formula, symmetry, method, result
Li14P2O3N6, P-3, r2SCAN, shear modulus 74.5 GPa; Young's modulus 175 GPa; Poisson ratio 0.17; density 2.21 g/cm³; hydrostatic bulk modulus 88.8 GPa; universal anisotropy index 0.09
Na2AgPuBr8, P2/m, r²SCAN+rVV10, states at Fermi level with spin-orbit coupling 0.14 per eV per atom
Cs2AmF6, P-3m1, r2SCAN, energy above hull 0.0 meV/atom; cohesive energy 4.37 eV/atom; density 5.58 g/cm³; formation energy with spin-orbit coupling -3.428 eV/atom
MgSc2Br6, C2/m, r²SCAN+rVV10 shifted to the HSE06 gap, refractive index at long wavelengths 2.60; electronic permittivity 6.73; refractive index at 589 nm 2.27; birefringence at long wavelengths 1.202; birefringence at 589 nm 0.629; onset of direct absorption at 1 per μm 0.94 eV
Ac2MnCrO6, Cmmm, r²SCAN+U, resistivity times mean free path along worst axis 452 ×10⁻¹⁶ Ω m²
In(O2)F4, C2/m, r²SCAN+rVV10, hole mass (along b) 2.3 m_e; hole mass (at 24° from the normal to the bc plane) 3.1 m_e; hole mass (at 13° from [10−1]) 12 m_e
K2AuI, P21/m, r²SCAN+rVV10, calculated band gap 1.44 eV
Sr6Y2Ga4O15, C2, r²SCAN shifted to the HSE06 gap, onset of direct absorption at 1 per μm 5.30 eV; calculated onset above band gap 0.06 eV; onset of direct absorption at 10 per μm 6.14 eV; direct absorption at 589 nm 0.00 per μm; efficiency of an ideal solar cell 0.5 μm thick by direct absorption 0.0 %
KNa3Cd4F12, Im-3, r2SCAN, "electrons per atom (filled shells, K 3p) 6.0; band centre from the valence band top (filled shells, K 3p) -10.63 eV; electrons per atom (filled shells, Cd 4d) 9.9; band centre from the valence band top (filled shells, Cd 4d) -4.99 eV; electrons per atom (filled shells, F 2p) 5.8; band centre from the valence band top (filled shells, F 2p) -1.89 eV"
ScFe2Si2, I4/mmm, r2SCAN, "electrons per atom (filled shells, Sc 3d) 2.0; band centre from the Fermi level (filled shells, Sc 3d) -2.30 eV; electrons per atom (filled shells, Fe 3d) 6.8; band centre from the Fermi level (filled shells, Fe 3d) -2.86 eV; electrons per atom (filled shells, Si 3p) 3.3; band centre from the Fermi level (filled shells, Si 3p) -3.80 eV"
C4H2N2O4, P212121, r²SCAN+rVV10, energy above hull 176 meV/atom; cohesive energy 5.35 eV/atom; density 2.07 g/cm³
HfCoRuGa, F-43m, r2SCAN, reflectance (450 nm) 48 %; reflectance (550 nm) 45 %; reflectance (633 nm) 53 %; reflectance (650 nm) 54 %
Mg8Pd2Ag, C2/m, r2SCAN, width of hyperbolic range 0.00 eV; mean interband ε2 from 800 to 2500 nm 27
La3AgAl3Sn2, P-62m, r2SCAN, volume 25.6 Å³ per atom
K8Na3Tl13, R-3m, r2SCAN, resistivity times mean free path along worst axis 244 ×10⁻¹⁶ Ω m²
HfRh7As2, I4/mmm, r2SCAN, colour CIELAB (L*) 80; colour CIELAB (a*) 1; colour CIELAB (b*) 2; colour CIELAB (C*) 2